[DFT (PBEsol)] tetragonal HgPbTe2 in P4/mmm: electronic DOS in a window of about ±0.2 eV centered on the Fermi energy = 0.378 states/eV per atom, average electron speed at the Fermi level = 5.784 10⁵ m/s, VRH shear modulus G = 18.19 GPa, Young's modulus E in the Hill approximation = 48.45 GPa, elastic stiffness c11 = 72.98 GPa, elastic stiffness c12 = 47.36 GPa
[DFT (PBE)] orthorhombic ordered Hf0.6Zr0.2Ti0.2N in Imm2, +6.75% shear strain between [010] and [100]: electronic DOS in a window of about ±0.2 eV centered on the Fermi energy = 0.344 states/eV per atom, strain energy = 20.95 meV/atom, shear stress component = 8.843 GPa
[DFT (r2SCAN)] Zn3P2 in Pn-3m, at 1.5 GPa (remark: doubtful): electronic DOS in a window of about ±0.2 eV centered on the Fermi energy = 0.083 states/eV per atom
[DFT (PBE)] rhombohedral Mn2PBr in R3m (remark: not the ground state): electronic DOS in a window of about ±0.2 eV centered on the Fermi energy = 0.735 states/eV per atom, average electron speed at the Fermi level = 1.857 10⁵ m/s, DOS spin polarization near E_F = -64.89 %, largest single-site spin moment (m_max) = 4.216 μB